{"compound": "Ti_Al at the Σ5 (310)[001] STGB of CsCl-type RhAl", "system": "most stable site, one solute atom per 0.84 nm²", "method": "r2SCAN", "r_min(Ti–Rh) measured from the solute [Å]": 2.47, "r_min(Ti–Al) measured from the solute [Å]": 2.96, "Voronoi cell volume of the Ti solute [Å^3]": 14.6}